Formula & Symmetry & Case & Method & Result \\
\hline
Ti7Tl2B12 & P-6m2 & - & r2SCAN & ⟨γ⟩_Wulff 0.78 J/m²; relative area of the most exposed facet family in the Wulff construction 81 %; degree of elongation of the equilibrium particle shape 1 \\
Ag$_2$CuNbTe$_4$ & #111 & - & r²SCAN+rVV10 & K$_0$ 28 GPa \\
Na$_9$Ag$_3$BiNb$_3$O$_{16}$ & #160 & (11-20) surface & r2SCAN & surface energy 0.87 J/m² \\
Hf$_2$Mo$_3$N$_6$ & #193 & - & r2SCAN & volume per atom 11.1 A^3/atom \\
NbGeSb & Pnma & - & r2SCAN & formation enthalpy -0.34 eV/atom \\
Ti$_2$BO & #63 & - & r2SCAN & G 159 GPa; elastic modulus 384 GPa \\
Bi$_3$RuNb$_{12}$O$_{36}$ & #6 & - & r2SCAN & volume per atom 12.7 A^3/atom \\
Hf2TaCl & R-3m & - & r²SCAN+rVV10 & mass per unit volume 11.50 g/cm³; formation energy ΔE$_{cp}$ relative to the most competing phases 206 meV/atom; cohesive energy E$_c$ 6.32 eV/atom; density of states at the Fermi level 0.76 per eV per atom \\
NiAs-type CoSb & #194 & - & r2SCAN & K$_0$ 112 GPa \\
Nb$_2$S$_5$ & #150 & - & r²SCAN+D4 & magnetic moment per atom 0.00 μ_B/atom \\
Na$_3$PtAg$_2$Sn$_3$ & #62 & (0 1 0) surface & r2SCAN & surface energy 0.55 J/m² \\
CaY$_2$HfTe$_6$ & #12 & - & HSE06 & calculated minimum direct energy gap 2.04 eV \\
Cu$_3$HfS$_4$ & #38 & (0 1 1) surface & r2SCAN & *OH adsorption energy ΔE from r2SCAN 0.76 eV; *OOH adsorption energy ΔE from r2SCAN 4.25 eV; OH adsorption energy minus OOH adsorption energy with the r2SCAN meta-GGA functional -3.49 eV \\
Zn4Po3Se & I-42m & - & r2SCAN & magnetic moment per atom 0.00 μ_B/atom \\
Ni$_3$Cd$_2$Al$_2$ & #139 & - & r2SCAN & magnetic moment per atom 0.00 μ_B/atom \\
SnMo2O8 & P-31c & - & r²SCAN+rVV10 & magnetic moment per atom 0.00 μ_B/atom \\
Y$_5$Rh$_2$Bi & #140 & - & r2SCAN & K$_0$ 61 GPa \\
RuOsSi4 & Cmce & start: r²SCAN & G₀W₀@r²SCAN & lowest direct QP gap from one-shot GW starting from r2SCAN 1.19 eV; r2SCAN-based G0W0 direct–fundamental gap difference 0.05 eV \\
CsAsS$_6$ & #31 & no spin & r²SCAN+rVV10 & mass per unit volume 2.90 g/cm³; cohesive energy E$_c$ 3.17 eV/atom \\
CuTi$_8$Sn$_7$F$_{48}$ & #123 & - & r2SCAN & volume per atom 18.8 A^3/atom \\
BaCaCdGa$_2$GeO$_8$ & #7 & - & r2SCAN & formation enthalpy -2.27 eV/atom \\
Sc2Zr5GeSe14 & P-1 & - & r2SCAN & G 23 GPa; elastic modulus 55 GPa \\
CsScO$_2$ & #194 & - & r2SCAN & mass per unit volume 5.40 g/cm³; formation energy ΔE$_{cp}$ relative to the most competing phases 118 meV/atom; cohesive energy E$_c$ 5.40 eV/atom \\
ordered Ga$_{0.75}$Al$_{1.25}$O$_3$ & #146 & - & r2SCAN & volume per atom 8.9 A^3/atom \\